Q: What does transition-state theory on HSE06-D3(BJ)//r2SCAN+rVV10 give for the reaction O-H* + Ru(EtCp)2 → O-Ru(EtCp)* + EtCpH (Ru(EtCp)2 = bis(ethylcyclopentadienyl)ruthenium) at a full inhibitor layer of bis(dimethylamino)dimethylsilane (bound by SiMe2(NMe2)2 + H* → SiC4H12N* + C2H7N; 1.8 per nm²), less one molecule per cell, on a-Al$_{2}$O$_{3}$ (7.2 OH/nm²) (supercell area 1.11 nm², p$_{gas}$ = 10 Pa) (remark: not checked against measurements; an unconfirmed saddle; one patch of a glass that a learned potential made; the slab has a lower form; with estimated vibrations)?
A: The Arrhenius activation energy of the reaction from the adsorbed state (250 °C) is 2.15 eV, the log10 of the rate constant of the reaction from the adsorbed state in s⁻¹ (250 °C) is -8.7, the log10 of the reverse rate constant in s⁻¹ (250 °C) is 11.1 and the log10 of the reaction probability per collision (250 °C) is -15.7.

Q: What does transition-state theory on HSE06-D3(BJ)//r2SCAN+rVV10 give for the reaction O-H* + HfCl4 → O-HfCl3* + HCl at a full inhibitor layer of aniline (bound by aniline + OH* → C6H6N* + H2O; 2.7 per nm²), less one molecule per cell, on amorphous MoO3 with 4.1 OH per nm² (a model of molybdenum's native oxide) (1.46 nm² cell, gas at 10 Pa) (remark: not checked against measurements; from a constrained structure, not a true saddle; one patch of a glass that a learned potential made; with estimated vibrations)?
A: The Arrhenius activation energy of the reaction from the adsorbed state (250 °C) is 0.50 eV, the log10 of the rate constant of the reaction from the adsorbed state in s⁻¹ (250 °C) is 8.3 and the log10 of the reaction probability per collision (250 °C) is 0.0.

Task: estimate the transition-state theory on r2SCAN+rVV10 result for the reaction OH* + EtOH → OEt* + H2O (EtOH = ethanol) on (0001) surface of β-Si$_{3}$N$_{4}$ with 6.0 OH and 6.0 NH groups per square nanometre (supercell area 1.50 nm², p$_{gas}$ = 10 Pa) (remark: this method missed its lab check on sticking probabilities; the slab has a lower form).
Answer: Arrhenius activation energy of the reaction from the adsorbed state (250 °C) 2.10 eV, log10 of the prefactor of the reaction from the adsorbed state in s⁻¹ (250 °C) 12.0, log10 of the rate constant of the reaction from the adsorbed state in s⁻¹ (250 °C) -8.2, log10 of the reverse rate constant in s⁻¹ (250 °C) -6.0 and log10 of the reaction probability per collision (250 °C) -18.4

Q: What does transition-state theory on r2SCAN+rVV10 give for the reaction [C2H3O2]* + RuCp2 → C5H5* + [C2H3O2]Ru(C5H5)* (RuCp2 = bis(cyclopentadienyl)ruthenium) at a full inhibitor layer of acetic acid (bound by AcOH → C2H3O2* + ½ H2; 5.6 per nm²) on TiN (100), bare (supercell area 1.78 nm², p$_{gas}$ = 10 Pa) (remark: not checked against measurements; from a constrained structure, not a true saddle; with estimated vibrations)?
A: The Arrhenius activation energy of the reaction from the adsorbed state (250 °C) is 3.94 eV, the log10 of the prefactor of the reaction from the adsorbed state in s⁻¹ (250 °C) is 12.8, the log10 of the rate constant of the reaction from the adsorbed state in s⁻¹ (250 °C) is -25.2 and the log10 of the reaction probability per collision (250 °C) is -37.3.